Computed values

Crystal; Space group; System; Theory; Result
cubic silver(I) phosphate; -; (001) biaxial strain, ε = +1.5%; r2SCAN meta-GGA; "median optical excitation energy 8.199 eV; total energy per atom referenced to zero strain 1.626 meV/atom; mean in-plane normal stress in the tension-positive convention 1.435 GPa"
Ag3P11; Cm; -2% biaxial strain in the (100) plane; DFT (PBEsol); "median optical excitation energy 3.463 eV; total energy per atom referenced to zero strain 6.284 meV/atom; mean in-plane normal stress in the tension-positive convention -2.502 GPa"
monoclinic LiSeAsS; Cm, monoclinic; +1% (100) biaxial strain, out-of-plane dimension fixed; HSE06+BSE; median optical excitation energy 1.657 eV
Föppl-structure dilithium peroxide; -; +1.5% uniaxial deformation along [11̄00], cell otherwise fixed; r2SCAN meta-GGA; "median optical excitation energy 10.42 eV; total energy per atom referenced to zero strain 0.370 meV/atom; applied uniaxial stress (σ > 0 for tension) 2.693 GPa"
trigonal InSnO₃; P3̄1m, trigonal; (0001) biaxial strain, ε = -0.8%; DFT (PBEsol); "median optical excitation energy 5.676 eV; total energy per atom referenced to zero strain 1.271 meV/atom; mean in-plane normal stress in the tension-positive convention -1.409 GPa"
tetragonal MgCu₂F₈; I422, tetragonal; -; DFT (PBEsol); "median optical excitation energy 3.500 eV; hole effective mass (harmonic mean over directions) 3.951 m_0"
monoclinic Al₄N₃P; Cm, monoclinic; lattice parameters set to Ga₄N₃P values; r2SCAN meta-GGA; median optical excitation energy 6.972 eV
cubic Fr₂TeCl₆; Fm3̄m, cubic; (110) biaxial strain, ε = +1.6%; r2SCAN meta-GGA; "median optical excitation energy 7.252 eV; total energy per atom referenced to zero strain 0.725 meV/atom; mean in-plane normal stress in the tension-positive convention 0.332 GPa"